[SCAN] YbPdPtPb in P4/mmm, 1 + 1 superlattice: density of states within about 0.4 eV of the Fermi level = 0.366 states/eV per atom